Calculated properties

CsBe4P3 (P4/mmm) by PET-OMat-S (machine-learned potential) => elastic stiffness constant C44 29.49 GPa, Poisson's ratio νH in the Hill approximation 0.203, polycrystalline P-wave velocity 5.689 km/s, transverse elastic wave velocity in the polycrystal 3.473 km/s, θD from the mean sound velocity 442.4 K
Ba3MgGe2 (Pn-3m) by PBEsol => ΔEf -0.30 eV atom⁻¹
TlAlS2 (C2/c) by LDA (remark: doubtful: it relaxed to a cell whose proportions differ from the given one's by over 8%) => volume 22.1 A^3/atom
K4Pd2SeTe3 (Cm, monoclinic) by PBEsol => G_Hill 11.14 GPa, aggregate Young's modulus Y (VRH) 29.14 GPa, ω_max(Γ) of the simulation cell 213.7 cm-1, energy of mixing ΔE_mix (reference states: K2PdSe2 and K2PdTe2, both in space group Immm) 8.516 meV per atom, Poisson's ratio νH in the Hill approximation 0.308, polycrystalline P-wave velocity 2.977 km/s